Task: estimate the GGA-PBEsol result for S incorporated on the Se sublattice (SSe) in As3 Sc4 Se1 (space group Cmmm) (on 1 of 4 sublattice sites).
Answer: substitution energy -0.47 eV

Task: estimate the r2SCAN+D3(BJ) result for Hf4 S3 Se1 Te4 (space group Cm).
Answer: energy of mixing from HfSTe and HfSeTe in the P2/m structure 1.123 meV/atom

Task: estimate the r2SCAN meta-GGA result for La1 Pd7 (space group Fm-3m).
Answer: lattice constant a 8.098 Å

Q: What does WC give for ordered Sr0.5Ca0.5N2 (space group C2) (remark: doubtful: it includes the strain energy of another functional's geometry)?
A: The formation energy is -0.86 eV/atom.

Task: estimate the GGA-PBEsol result for a neutral Ru-on-Ti antisite defect (RuTi) in Mo1 Ru1 Ta1 Ti1 (space group F-43m) (32-atom supercell, elemental reference states).
Answer: formation energy 1.14 eV

Q: What does MVS give for a (001)-oriented slab of Ca1 Cr1 O3 (thickness ≈ 8 Å, Se substituted for the outermost O)?
A: The work function is 5.60 eV.

Q: What does PET-MAD-S 1.6 (machine-learned potential) give for In1 La2 Pt2 (space group P4/mbm)?
A: The volume is 24.8 Å³/atom.

Q: What does GGA-PBEsol give for Au6 Mg1 Zn5 (space group C2/m)?
A: The density of states within about 0.4 eV of the Fermi level is 0.239 states/eV per atom.

Q: What does r2SCAN meta-GGA give for the (010) surface of LaIrAl (space group Pnma) (8.5 Å film)?
A: The work function is 2.85 eV.

Q: What does r2SCAN+D3(BJ) give for As1 Bi5 Sb2 Se4 Te8 (space group Pm)?
A: The formation energy is -0.23 eV/atom.

Q: What does DFT-LDA give for Ir1 La6 O14 Rh1 (space group C2/m)?
A: The magnetic moment is 0.05 μB/atom.

Task: estimate the r2SCAN meta-GGA result for Se incorporated on the Sb sublattice (SeSb) (next to 4 Ga) in Al2 Ga3 P3 Sb2 (space group R3m) (on 1 of 8 sublattice sites).
Answer: lattice constant a 4.048 Å, lattice constant c 49.75 Å, mean distance from the doped site to its 4 nearest neighbours 2.571 Å and change in volume per atom -0.600 %

Task: estimate the WC result for the (10-10) surface of W2Co3Ni3 (space group R32) (9.7 Å film).
Answer: work function 4.44 eV

Task: estimate the MS-PBEl result for a neutral Mn vacancy defect (VMn) in Mn2 O6 Zn1 (space group P-31m) (27 atoms/cell).
Answer: density of states within about 0.4 eV of the Fermi level 0.305 states/eV per atom, spin polarisation near the Fermi level 98.04 %, net spin moment of the cell 5 μB and largest spin moment on one atom 2.491 μB

Task: estimate the vdW-DF2 result for the (001) surface of Sr2NF (space group Fd-3m) (7.9 Å film).
Answer: ionization potential 3.00 eV

Task: estimate the AM05 result for Zn incorporated on the Au sublattice (ZnAu) (site 2 of 4) in Au9 Pd1 Pt2 (space group P4/mmm) (on 1 of 18 sublattice sites).
Answer: density of states within about 0.4 eV of the Fermi level 0.388 states/eV per atom

Task: estimate the HSE06 hybrid DFT result for Pt6Ga8Ge (space group R-3).
Answer: density of states within about 0.4 eV of the Fermi level 0.177 states/eV per atom

Task: estimate the r2SCAN+SOC result for Ga substituting for Zn in HfCu4Zn4 (space group I4/mmm) (1 in 12) (remark: doubtful: it includes the strain energy of another functional's geometry).
Answer: substitution energy -0.09 eV

Q: What does PET-OMat-S (machine-learned potential) give for Bi2 Ca3 Eu1 Sb4 (space group Cm)?
A: The volume is 31.2 Å³/atom.

Q: What does r2SCAN meta-GGA give for a neutral Ru vacancy defect (VRu) (8-fold site) in Al3 Cu2 Ir2 Ru3 (space group P-1) (30 atoms/cell)?
A: The mean outward shift of the defect site's first shell of neighbours is -0.112 Å and the largest shift of a host atom is 0.172 Å.

Task: estimate the r2SCAN+SOC result for a neutral Hf-on-Al antisite defect (HfAl) (site 3 of 4) in Al9 Hf2 Sc1 (space group P4/mmm) (24-atom supercell, elemental reference states) (remark: doubtful: it includes the strain energy of another functional's geometry).
Answer: formation energy 0.63 eV

Q: What does SOGGA give for Al1 Co4 Mn2 Si1 (space group C2/m)?
A: The magnetic moment is 1.12 μB/atom.

Q: What does HSE06 hybrid DFT give for A15 W3Si (space group Pm-3n)?
A: The volume is 14.7 Å³/atom.

Task: estimate the GGA-PBEsol result for Cl6 Hg1 K2 Mn1 (space group P-1) (remark: not the ground state).
Answer: bulk modulus 33 GPa

Task: estimate the HSE06+D3(BJ) result for Y incorporated on the Te sublattice (YTe) (site 3 of 3) in α-diarsenic tritelluride (on 1 of 18 sublattice sites).
Answer: calculated widest gap near the Fermi level 0.770 eV and calculated gap between filled and empty levels 0.000 eV
In experiments on undoped As2Te3 (C2/m), the band gap is 1.0 eV (298 K).

Task: estimate the GGA-PBEsol result for Hf3 Pd4 Ti4 Zr1 (space group I4mm).
Answer: formation energy -0.48 eV/atom

Q: What does TASK give for Ge2 Si1 (100) (space group Cmc2_1) (slab thickness 11.8 Å, H-passivated)?
A: The electron affinity is 2.88 eV.

Q: What does HSE06 hybrid DFT give for As3 Ga5 N2 (space group C2)?
A: The calculated widest gap near the Fermi level is 1.047 eV and the calculated gap between filled and empty levels is 1.047 eV.

Q: What does GGA-PBEsol give for La incorporated on the Y sublattice (LaY) (next to 2 Pt, 1 S and 3 Se) in Pt1 S1 Se2 Y4 (space group P2/m) (on 1 of 16 sublattice sites)?
A: The substitution energy is -0.01 eV.

Q: What does HSE06 hybrid DFT give for In1 Pd1 Sr1 (10-10) (space group P-62m) (13.0 Å thick film)?
A: The calculated band gap is 0.00 eV.

Task: estimate the SG4 result for CaAuSb (space group P63mc).
Answer: density of states within about 0.2 eV of the Fermi level 0.116 states/eV per atom

Q: What does rev-vdW-DF2 give for a neutral Te-on-Zr antisite defect (TeZr) in Pd1 Te4 Zr1 (space group P-3m1) (24-atom supercell, elemental reference states)?
A: The formation energy is 3.49 eV.